Simulation summary

amorphous Co81Ta19 by r2SCAN (remark: a learned potential made the glass) => specific heat capacity in the harmonic approximation at 500 K 0.296 J/g·K, specific heat capacity in the harmonic approximation at 600 K 0.298 J/g·K
amorphous Zr–Ti–Pb–O (17.9 at.% Zr, 10.7 at.% Ti, 7.1 at.% Pb and 64.3 at.% O) by r2SCAN+rVV10 (remark: a learned potential made the glass) => specific heat capacity in the harmonic approximation at 500 K 0.483 J/g·K, specific heat capacity in the harmonic approximation at 600 K 0.498 J/g·K
amorphous GeSeS (atomic ratio Ge:Se:S = 38:54:8) by r2SCAN+rVV10 (remark: a learned potential made the glass) => specific heat capacity in the harmonic approximation at 500 K 0.335 J/g·K, specific heat capacity in the harmonic approximation at 600 K 0.337 J/g·K
amorphous Ge28Sb5Se43Te24 by r2SCAN+rVV10 (remark: a learned potential made the glass) => specific heat capacity in the harmonic approximation at 100 K 0.198 J/g·K, specific heat capacity in the harmonic approximation at 150 K 0.231 J/g·K, specific heat capacity in the harmonic approximation at 200 K 0.248 J/g·K, specific heat capacity in the harmonic approximation at 250 K 0.256 J/g·K, specific heat capacity in the harmonic approximation at 300 K 0.261 J/g·K, specific heat capacity in the harmonic approximation at 400 K 0.267 J/g·K
amorphous PTeSe (atomic ratio P:Te:Se = 13:76:11) by r2SCAN+rVV10 (remark: a learned potential made the glass) => specific heat capacity in the harmonic approximation at 500 K 0.224 J/g·K, specific heat capacity in the harmonic approximation at 600 K 0.225 J/g·K
amorphous Fe44Co27Ta17Nb12 by r2SCAN (remark: a learned potential made the glass) => specific heat capacity in the harmonic approximation at 100 K 0.182 J/g·K, specific heat capacity in the harmonic approximation at 150 K 0.235 J/g·K, specific heat capacity in the harmonic approximation at 200 K 0.261 J/g·K, specific heat capacity in the harmonic approximation at 250 K 0.275 J/g·K, specific heat capacity in the harmonic approximation at 300 K 0.283 J/g·K, specific heat capacity in the harmonic approximation at 400 K 0.291 J/g·K
amorphous Hf–Ta–O (25.8 at.% Hf, 6.5 at.% Ta and 67.7 at.% O) by r2SCAN+rVV10 (remark: a learned potential made the glass) => specific heat capacity in the harmonic approximation at 500 K 0.324 J/g·K, specific heat capacity in the harmonic approximation at 600 K 0.335 J/g·K
amorphous SnGeSe (atomic ratio Sn:Ge:Se = 12:21:67) by r2SCAN+rVV10 (remark: a learned potential made the glass) => specific heat capacity in the harmonic approximation at 100 K 0.209 J/g·K, specific heat capacity in the harmonic approximation at 150 K 0.250 J/g·K, specific heat capacity in the harmonic approximation at 200 K 0.270 J/g·K, specific heat capacity in the harmonic approximation at 250 K 0.280 J/g·K, specific heat capacity in the harmonic approximation at 300 K 0.287 J/g·K, specific heat capacity in the harmonic approximation at 400 K 0.293 J/g·K